First-principles data

Nb4N3 [I4/mmm], Ca migration by the vacancy mechanism, on Nb's site, paired with a vacancy of Nb, rich limits set by the pure elements or spontaneous vacancies, ignoring other compounds by PBEsol on r²SCAN geometries (remark: the same calculation in r2SCAN missed its lab check; diffusion in real samples may be far faster) -> Q with thermal equilibrium vacancies (Nb-rich limit) 5.61 eV, Q with thermal equilibrium vacancies (N-rich limit) 3.58 eV
Au(001)/PbTiO3(001)/SrRuO3(001) capacitor, listed top to bottom, with SrO-ended SrRuO3 and tetragonal P4mm PbTiO3, in short circuit, 17 cation planes thick, ending in TiO2, cubic perovskite SrRuO3 and fcc Au strained to fit the film, abrupt single-domain model, polarized away from the top interface, reached by spontaneous reversal from the opposite polarity by r²SCAN+rVV10 (remark: not checked against measurements; the top electrode is strained by up to 5.7%; sensitive to the k-mesh; carriers spilled into the film in r2SCAN+rVV10, so barriers and fields reflect a pinned band edge, not the interface) -> electric displacement D at the film center 61.2 μC/cm²
hydroxylated cubic bixbyite Y2O3(111) with 3.1 bridging OH groups per nm², reaction O-Y(MeCp)2* + H2O → O-Y(MeCp)(OH)* + MeCpH (co-reactant's ligand exchange; following O-H* + Y(MeCp)3 → O-Y(MeCp)2* + MeCpH; the grafted Y is bonded to one O and one OH of the surface), 1.94 nm² cell by RPBE//r²SCAN+rVV10 (remark: not checked against measurements) -> E_ads before reaction (negative = bound) -0.49 eV, ΔE_rxn from the separated reactants to the separated products -0.50 eV, reaction energy ΔE, separated reactants → separated products, at the most favorable site found -1.02 eV, energy of reaction from isolated reactants to adsorbed products, before any product desorbs 0.02 eV, desorption energy of the gaseous product -0.53 eV
a-In-Zn-O (cation ratio In:Zn = 2:1), O atom (bonded to 4 In; 3.93 Å from the defect) at interstitial H (charge +1; as a hydroxyl; nearest metals Zn at 2.3 Å, Zn at 2.4 Å, In at 2.7 Å, Zn at 2.9 Å and In at 2.9 Å) by HSE06 on r²SCAN geometries (remark: such values missed their lab check; a learned potential made the glass) -> electric quadrupole coupling constant C_Q of the O-17 nucleus -2.63 MHz
TiN(001)/monoclinic HfO2(010)/TiN(001) capacitor with excess oxygen (7.5 atoms/nm²), O on N's site (4.4 Å into the electrode from the electrode's outer plane; nearest its centre are O at 0.0 Å, Ti at 2.1 Å and Ti at 2.1 Å) in a stack by PBEsol on r²SCAN geometries (remark: atoms' shifts narrowly missed their lab check; one small model of the interface) -> initial-state ΔBE(N 1s) due to the defect (avg. of 4 atoms, 3.0 Å from defect center) 0.02 eV
clean anatase TiO2(101), F atom (bonded to C; one of 5 alike) of intact adsorbed hexafluoroacetylacetone (enol), coverage 0.86 per nm² by r²SCAN ΔSCF on r²SCAN+rVV10 geometries (remark: its lab check passed, but had no case like this; at best metastable, as a reacted form is lower) -> F 1s binding energy (referenced to the vacuum level of the adsorbate-free surface, calibrated to one measured line) 693.67 eV
Ba-substituted Ruddlesden-Popper Sr4Ti3O10 (2 Ba on Sr sites per 2 f.u.), lowest arrangement found, stress-free, space group Cm by DD-PBE0 on r²SCAN+rVV10 geometries (remark: not checked against measurements) -> calculated band gap 3.35 eV
CH3CHOH adsorbed on Mo(110) precovered with 2.3 acac per nm², 1.75 nm² cell, acac: acetylacetonate by optB88-vdW//rev-vdW-DF2 (remark: the same calculation in rev-vdW-DF2 missed its lab check on clean surfaces; the layer has a lower arrangement that the search missed) -> ΔE_f (vs. CH4(g), H2O(g), H2(g)) 1.52 eV
bare (11-20) face of AlN, neutral Mg atom on Al's site, 1.07 nm² cell by r²SCAN+rVV10 (remark: its k-points omit Γ, so the gap may be too wide) -> HOMO energy of the slab with Mg in the top atomic layer vs. vacuum -5.46 eV, LUS of the slab with Mg in the top atomic layer vs. E_vac -4.74 eV, highest occupied level of the slab with Mg in the second atomic layer, relative to vacuum -5.77 eV, lowest unoccupied level of the slab with Mg in the second atomic layer, relative to vacuum -5.31 eV
monoclinic hafnia, sulfur–magnesium defect pair (S_O–Mg_Hf), charge -2, on the O site with 3 Hf at 2.04 to 2.14 Å, atom: Hf with 6 O at 2.04 to 2.27 Å and 1 S at 2.49 Å, 2.5 Å from the defect by DFT (r2SCAN) -> net Bader charge on Hf in the ground state 2.56 e, Hf Bader charge variation ΔQ with respect to the perfect lattice -0.09 e
tetragonal MgF2 (magnesium fluoride) [P42/mnm], rutile-type structure, in tension along [001], other stresses relaxed by DFT (r2SCAN) (remark: past the first instability in r2SCAN) -> min. phonon freq. (20% tensile strain, small-supercell q-points, excl. Γ acoustic modes, imaginary if < 0) -1.74 THz, min. phonon freq. (22.5% tensile strain, small-supercell q-points, excl. Γ acoustic modes, imaginary if < 0) -3.28 THz, min. phonon freq. (25% tensile strain, small-supercell q-points, excl. Γ acoustic modes, imaginary if < 0) -4.70 THz
α-quartz SiO2(0001) with 9.7 geminal silanols per nm², C atom (in C2H6Al; bonded to 3 H and Al; one of 2 alike) of the adsorbed product of the step O-H* + AlMe3 → O-AlMe2* + CH4, coverage 0.70 per nm² by PBEsol ΔSCF on r²SCAN+rVV10 geometries (remark: not checked against measurements; the product may have lower forms) -> C 1s core-level shift (CLS) referenced to C coordinated by 3 H and Al in the free AlMe3 molecule -0.88 eV